Calculations on a free-standing Hf₀.₅Zr₀.₅O₂ slab (parent phase: tetragonal P42/nmc, orientation: (101), cation layers: 5) (4 H₂O adsorbed on each side of the slab per 45 Å² cell, Hf and Zr on alternating planes, indexed to a 3.6 × 3.6 × 5.2 Å bulk cell) with r2SCAN+rVV10 (remark: this method missed its lab check; the bare film is only metastable; it may have no barrier to the lower form; only metastable) yield a total-energy change on adsorption per H₂O added to the pristine slab (negative if stabilizing) of -1.264 eV.
Calculations on a free-standing ZrO₂ slab (parent phase: tetragonal P42/nmc, orientation: (110), cation layers: 6) (indices referred to a 3.6 × 3.6 × 5.2 Å cell, 2 O adsorbed as peroxide per 26 Å² surface cell on each side) with r2SCAN on r2SCAN+rVV10 geometries (remark: not checked against measurements; the bare film is only metastable; it may have no barrier to the lower form; only metastable) yield a ΔE per O added as peroxide (from bare film + O₂, ΔE < 0 favourable) of -0.014 eV.
With r2SCAN+rVV10, we obtain for an isolated HfO₂(111) slab of 5 cation planes constructed from the rhombohedral R3 phase (indexed on a 5.1 × 5.1 × 5.1 Å cell, with 2 × (O replaced by NH) on each face per 44 Å² cell, faces named by its polarization as cut) (remark: not checked against measurements; the film left that phase as it relaxed, and what it became depends on the search; rough, as the bare film leaves this phase) an E_sub per O replaced by NH (referenced to the clean slab, NH₃ consumed, H₂O formed, negative if favored) of 1.003 eV.